Simulation summary

amorphous phase of In-Ga-Zn-O with 5:1:3 cation stoichiometry, In atom (bonded to 5 O; 4.00 Å from the defect) at interstitial H (charge -1; as H on metal; nearest metals In at 2.0 Å, In at 2.0 Å, Zn at 2.4 Å, Zn at 2.8 Å and In at 3.6 Å)
functional: LAK on r2SCAN geometries
remark: such values missed their lab check, which had only other elements; a learned potential made the glass; usually not the lowest form at this charge; the sign means little, as η is near 1
¹¹⁵In NQCC (C_Q): -171 MHz

gas-phase reaction Cu(hfac)2 → Cu(hfac)(CF3) + CF3C(O)CHCO, hfac: hexafluoroacetylacetonate
functional: rev-vdW-DF2//PBE0-D3(BJ)
remark: not checked against measurements
enthalpy of reaction at 298 K: 203.7 kJ/mol

Si adatom on Si-terminated fluorite CoSi2(111), ideal surface with the energetically preferred termination
functional: PBEsol + transition-state theory with r2SCAN vibrations
remark: the same calculation in r2SCAN missed its lab check on pure metals' adatoms; its lowest form is Si on Co's site plus Co adatom; the vibrations may not be converged with the k-points; this ideal face wouldn't be stable in equilibrium
log10[D_defect (cm²/s)] at T = 300 °C: -8.6

InP (F-43m), Frank partial of interstitial type, Burgers vector 1/3⟨111⟩, line along ⟨110⟩, fault plane (111), lowest core structure found, dipole array with cores 21 Å apart
functional: dielectric-dependent r2SCAN hybrid on r2SCAN geometries
remark: not checked against measurements; the cell has little or no gap, so it may not be converged
average line energy of the In- and P-terminated dislocation cores, sum of core, elastic strain and fault terms: 0.891 eV/Å

electron-induced loss of a singly charged oxygen cation from gas-phase RuOF₃ leaving neutral RuF₃ and 2 free electrons
functional: ωB97M-V//ωB97X-D3(BJ)
remark: not checked against measurements
thermochemical threshold E_th(0 K): 17.51 eV

SiGe (F-43m) with Bi on 6.25% of the Ge sites (1.5×10²¹ cm⁻³), ordered alloy, periodic array of neutral dopants, at the undoped r2SCAN lattice, no spin-orbit coupling
functional: LAK on r2SCAN geometries
remark: not checked against measurements
Fermi energy measured from the bottom of the conduction band for rigid filling of the undoped host bands with as many electrons: 0.348 eV
density of states at the Fermi energy for a rigid-band model of the pristine host with equal electron density: 7e+21 per eV per cm³

hafnium zirconate (Pc), Ti at the Hf position, polar orthorhombic phase, Hf and Zr in alternate (001) planes, charge +1, spin 1/2, about C1 symmetry, nucleus: O with 1 Ti at 1.89 Å, 1 Zr at 2.25 Å and 1 Hf at 2.52 Å, 2.29 Å from the atom with the most spin
functional: hybrid DFT (HSE06)
remark: a lower, rearranged state exists
¹⁷O principal hyperfine coupling constant (smallest in magnitude): 14.3 MHz
intermediate-magnitude principal value of the ¹⁷O hyperfine tensor: 15.5 MHz
largest-magnitude principal value of the ¹⁷O hyperfine tensor: -160 MHz
core spin-polarisation contribution to A_iso(¹⁷O): 51.4 MHz

aqueous P2O7⁴⁻, singlet; ligand, in any protonation state: pyrophosphate
functional: ωB97M-V/SMD//B3LYP-D4 with no outer waters
HOMO level: -8.695 eV
lowest virtual orbital energy ε_L (possibly a diffuse state): 1.201 eV
continuum solvation free energy ΔG_solv: -3196.1 kJ/mol
magnitude of the dipole moment with the center of mass as origin: 1.78 D

bare Mo(110), C atom (bonded to H, 2 C and Ru; one of 4 alike) of intact adsorbed Ru(EtCp)2, coverage 0.89 per nm²
functional: r2SCAN+rVV10
remark: partly dissociated, with a bond stretched by over 18%
d(C–H): 1.08 Å
smallest bond length d(C–C): 1.41 Å
longest C-C bond distance: 1.43 Å
d(C–Ru): 2.17 Å
height relative to the topmost heavy atom of the surface before adsorption: 3.8 Å

*MoF₅ + *SiH₃ → *MoF₄ + *SiH₃F on Si-terminated Mo₃Si(110)
functional: r2SCAN+rVV10//rev-vdW-DF2
remark: the same calculation in rev-vdW-DF2 missed its lab check
reaction barrier referenced to the separately adsorbed reactants: 0.54 eV

magnesium monoxide (Fm-3m), cleavage along the (110) plane, cleavage across an interplanar gap of 1.48 Å, exposing Mg and O atoms on each side
functional: DFT (r2SCAN)
decohesion stress at 0.15 Å opening without atomic relaxation: 19.9 GPa
decohesion stress at 0.3 Å opening without atomic relaxation: 30.8 GPa
decohesion stress at 0.45 Å opening without atomic relaxation: 35.5 GPa
decohesion stress at 0.56 Å opening without atomic relaxation: 36.3 GPa
decohesion stress at 0.6 Å opening without atomic relaxation: 36.2 GPa
decohesion stress at 0.8 Å opening without atomic relaxation: 33.6 GPa

α-Si3N4 (P31c), interstitial Al
functional: DFT (r2SCAN)
remark: the spin is unsure; a lower state may be missing
number of unpaired electrons in the +3 charge state: 0.0
number of unpaired electrons in the +2 charge state: 1
number of unpaired electrons in the -2 charge state: 1
number of unpaired electrons in the -3 charge state: 0.0
local magnetic moment on the Al atom in charge state +2, within its PAW sphere: 0.28 μ_B
local magnetic moment on the Al atom in charge state -2, within its PAW sphere: 0.00 μ_B

isolated neutral Se–Zr diatomic system, zero of energy at infinitely separated atoms, lowest electronic state obtained
functional: scalar-relativistic ωB97M-V
remark: not checked against measurements
interaction potential at an internuclear distance of 0.3 Å: 8623.0 eV
interaction potential at an internuclear distance of 0.35 Å: 5807.3 eV
interaction potential at an internuclear distance of 0.4 Å: 4019.0 eV
interaction potential at an internuclear distance of 0.45 Å: 2897.4 eV
interaction potential at an internuclear distance of 0.5 Å: 2148.1 eV
interaction potential at an internuclear distance of 0.6 Å: 1141.1 eV

bare Co(0001), etch step Cl2(g) → 2 Cl (each on 3 Co) (Cl2 breaking its Cl-Cl bond), 0.84 nm² cell
functional: r2SCAN+rVV10
remark: not checked against measurements; no saddle was found
energy barrier from the start of the reaction path: 0.00 eV

reaction RuCp2* → Ru(cyclo[CCHCHCHCH])(Cp)* + H* on Ru(0001) precovered with 7.5 NH per nm², in-plane cell area 1.59 nm²
functional: rev-vdW-DF2
remark: this method missed its lab check on clean surfaces' barriers
E_TS − E_IS, with the adsorbed reactant as initial state: 0.53 eV

a-TiO₂ with a surface OH coverage of 4.1 per nm², H2 adsorbed on a full inhibitor layer of butanethiol (bound by BuSH + OH* → C4H9S* + H2O; 2.7 per nm²), A = 1.46 nm² per cell
functional: HSE06-D3(BJ)//r2SCAN+rVV10
remark: r2SCAN+rVV10 missed its lab check on layers' densities and losses; one patch of a glass that a learned potential made
molecular adsorption energy (negative if bound): -0.12 eV